Calculated properties

At the DFT-HSE06 level, Cr2OSI2 (Pmm2) shows a calculated VBM–CBM gap of 1.5 eV.